Crystal	Method	Remark	ΔE_ads relative to the free atom, after incorporation into or rearrangement of the surface [eV]
a single Al adatom at an A step (with a square microfacet), with Ta in every second site of its edge, of Al(111)	r²SCAN+rVV10	this method missed its lab check on metal adatoms; a lower site may have been missed; the added element's arrangement is assumed; one such structure, met by chance	-4.328